amorphous hydrogenated silicon carbide (a-SiC:H) containing 42 at.% hydrogen (Si40C44H60 model), reaction Si-CH3 + H2 → Si-H + CH4 of one molecule with one Si-CH3 bond, one representative site: d(Si–C) = 1.88 Å, attacked Si neighbors 4 C, leaving C neighbors 3 H + 1 Si, ∠Si–C–X = 106°, 108°, 120° from this bond
functional: transition-state theory on r²SCAN+rVV10
remark: not checked against measurements; the glass is a bond-switching model; other bonds change too; no tunnelling or back reaction
log10 of the frequency factor in s⁻¹ at 25 °C, zero-point term included: 12.1
log10 of the rate constant in s⁻¹ from the pre-reaction complex at 400 °C: -9.4
base-10 logarithm of the per-bond reaction rate in s⁻¹ under equilibrium with the gas phase (p = 1 bar, T = 400 °C): -16.1
log10 of the frequency factor in s⁻¹ at 400 °C, zero-point term included: 11.8
log10 of the rate constant in s⁻¹ from the pre-reaction complex at 900 °C: -0.6
base-10 logarithm of the per-bond reaction rate in s⁻¹ under equilibrium with the gas phase (p = 1 bar, T = 900 °C): -6.4

the gas-phase reaction Zn(NiPr2)2 → Zn(NHiPr)(NiPr2) + propene
functional: r²SCAN-D4//PBE0-D3(BJ)
remark: not checked against measurements
enthalpy of reaction at 298 K: 78.8 kJ mol⁻¹

Ir(111) surface, no adsorbates or surface termination groups, reaction TiCl3* → TiCl2* + Cl* (further dissociation; following TiCl4 → TiCl3* + Cl*; the grafted Ti is bonded to three Ir of the surface), 1.02 nm² supercell
functional: RPBE//r²SCAN+rVV10
remark: not checked against measurements
energy of reaction: 0.37 eV
ΔE_r to the product at the lowest-energy site found: 0.34 eV

hexagonal Hf in No. 194, Ta_Hf at the (0001) I2 stacking fault
functional: PBEsol on r²SCAN geometries
remark: not checked against measurements
E_seg at the site nearest the fault plane, negative for binding: -0.162 eV

LaRhIn5 in P4/mmm, r2SCAN structure
functional: r²SCAN + spin-orbit coupling + Boltzmann transport with a constant mean free path
remark: not checked against measurements
transverse orbital magnetoresistance Δρ/ρ at Bλ = 100 T nm (averaged over three axes): 2.3 %
transverse orbital magnetoresistance Δρ/ρ at Bλ = 1000 T nm (averaged over three axes): 44 %
longitudinal Lorentz-force magnetoresistance Δρ/ρ_0 (three-axis mean, B × mean free path = 100 T nm): 0.71 %
longitudinal Lorentz-force magnetoresistance Δρ/ρ_0 (three-axis mean, B × mean free path = 1000 T nm): 11 %

electron-induced dipolar dissociation (DD) of an isolated RuBr molecule into Ru⁺ and Br⁻
functional: ωB97M-V//ωB97X-D3(BJ)
remark: not checked against measurements; an atom's spin-orbit lowering may be too small
0 K thermochemical limit for the reaction: 7.04 eV

gas-phase dissociation Ta(NtBu)(NEt2) → Ta(NEt2) + NtBu
functional: PBE0-D3(BJ)//ωB97X-D3(BJ)
remark: not checked against measurements
bond strength (BDE, 0 K): 5.85 eV

solid Zr2(C6H15NSi)2(NMe2)4 (C6H15NSi has SMILES CC(C)(C)[Si](C)(C)[N-2]), molecular solid crystallizing in P21/c, primitive cell containing 2 formula units
functional: PBE0-D4//rev-vdW-DF2
remark: the same calculation in rev-vdW-DF2 missed its lab check on differences between like compounds; melting and decomposition are ignored; this method overstates metal-organics' vapor pressures, on average over tenfold; a very soft mode may overstate the entropy and pressure
log₁₀[p_vap(25 °C)/Pa]: -1.0
log₁₀[p_vap(100 °C)/Pa]: 3.3
log₁₀[p_vap(150 °C)/Pa]: 5.3
log₁₀[p_vap(200 °C)/Pa]: 6.8
T_sub(P_vap = 1 Torr): 349 K

N occupying the oxygen site in amorphous 10:1:1 In-Ga-Zn oxide, O site with Zn–O = 2.03 Å and In–O = 2.13, 2.16, 2.37 Å before defect formation
functional: HISS
remark: a learned potential made the glass; not checked against measurements, and a related check on crystals missed; one site in one model; includes a lasting rearrangement of the glass
(+/-) defect level below the bottom of the conduction band: 0.90 eV
(+/-) defect level above the top of the valence band: 2.02 eV

reaction Cu(CF3C(O)CC(CF3)O)(hfac)* → Cu(hfac)* + CF3C(O)CC(CF3)O* on Cu(111), hfac: hexafluoroacetylacetonate
functional: harmonic transition-state theory on rev-vdW-DF2
remark: this method missed its lab check on barriers; the saddle has no imaginary mode on a rigid slab
log10(k_f/s⁻¹) at 200 °C: 10.8
log10(k_f/s⁻¹) at 300 °C: 11.1
log10(k_f/s⁻¹) at 400 °C: 11.2
log10(k_rev/s⁻¹) at 300 °C, per site at unit coverages: 11.7

CNC(CH3)NC + O → CNC(CH2)NC + OH reaction with all species adsorbed on Rh(111)
functional: rev-vdW-DF2
remark: this method missed its lab check
E_TS − E_IS, with the reactants adsorbed separately as the initial state: 1.56 eV

HF/a-HfO2 at 0.8 HF adsorbed per nm², with 6.7 OH per nm² before adsorption, 1.20 nm² supercell
functional: RPBE//r²SCAN+rVV10
remark: a rebuilt layer, which a real surface needn't reach; one patch of a glass that a learned potential made
shift of the vacuum level from the unmodified surface, relative to the potential deep in the slab: -0.15 eV

zinc-blende AlAs in F-43m, Nb on Al's site, in the growth that favours it most, with chemical potentials relative to the elements of -1.35 eV for Nb and -1.01 eV for Al
functional: r²SCAN with HSE06 band edges
remark: not checked against measurements
formation energy (charge +2, Fermi level at VBM): 1.37 eV
formation energy (charge +1, Fermi level at VBM): 1.67 eV
formation energy (charge 0, Fermi level at VBM): 2.45 eV
formation energy (charge -1, Fermi level at VBM): 4.73 eV
formation energy (charge -2, Fermi level at VBM): 7.61 eV
formation energy for E_F in the middle of the band gap: 2.45 eV

rutile GeO2, substitutional Zr on the Ge site
functional: r²SCAN with HSE06 band edges
most positive stable charge: 1 e
lowest thermodynamically stable charge state: 0.00 e

CHCCC on Al-terminated Al3Ta(110)
functional: RPBE//rev-vdW-DF2
remark: the same calculation in rev-vdW-DF2 missed its lab check
ΔE_form (ref. CH4(g) and H2(g)): 7.88 eV

AbC AcB-stacked antiparallel bilayer HfS2, compressed along the stacking direction at 2 GPa, stacking written bottom first, anions in caps
functional: optB86b-vdW
remark: not checked against measurements; sensitive to the choice of valence shells
interlayer separation measured between the facing planes of atoms: 2.805 Å